crystal; space group; case; functional; remark; density of states within about 0.4 eV of the Fermi level [states/eV per atom]
rhombohedral SrCu₄As₂ (strontium copper arsenide); R3̄m, rhombohedral; sulfur replacing arsenic, substituted fraction x = 1/8; DFT-r2SCAN; -; 0.211
monoclinic Hf₂Zr₃N₅ (hafnium zirconium nitride); C2/m, monoclinic; arsenic replacing nitrogen (next to 3 Hf and 3 Zr), substituted fraction x = 1/15; DFT-PBE; -; 0.334
rhombohedral lithium osmate; R3̄c, rhombohedral; -; DFT-PBE; -; 0.573
cubic intermetallic PtGa; P2₁3, cubic; neutral gallium vacancy, periodic cell with 32 atoms; DFT-PBE; doubtful; 0.365